At the r2SCAN meta-GGA level, Ba2CeO4 (space group Pbam) shows a net magnetic moment μ of 0.00 μB/atom. According to r2SCAN meta-GGA, Zr4C2O (space group C2/m) has a net magnetic moment μ of 0.00 μB/atom. According to vdW-DF-cx, LaNiSb (space group P63/mmc) has a net magnetic moment μ of 0.00 μB/atom. According to r2SCAN meta-GGA, Dy2MgCo2 (space group Immm) (remark: 4f moments left out) has a net magnetic moment μ of 0.00 μB/atom. According to r2SCAN meta-GGA, Ti4N (space group Pm-3m) has a net magnetic moment μ of 0.00 μB/atom. According to r2SCAN meta-GGA, Ag2HgSiSe3S (space group Cm) has a net magnetic moment μ of 0.00 μB/atom. According to r2SCAN+rVV10, AuAl15Bi8As8 (space group C2) has a net magnetic moment μ of 0.00 μB/atom. According to r2SCAN meta-GGA, La2Pd2Ga (space group Immm) has a net magnetic moment μ of 0.00 μB/atom.